Q: What does DD-PBE0 on HSE06 geometries give for substitutional Br on the O site in monoclinic Ga<sub>2</sub>O<sub>3</sub> (charge +2, spin 1/2, on the O site with 3 Ga at a mean 1.91 Å, about C1 symmetry, nucleus: Ga with 6 O at 1.92 to 2.16 Å, 2.16 Å from the atom with the most spin) (remark: this charge is never the stable one)?
A: The ⁶⁹Ga quadrupole coupling constant is 23.5 MHz and the Voronoi spin population of the atom is -0.001 electrons.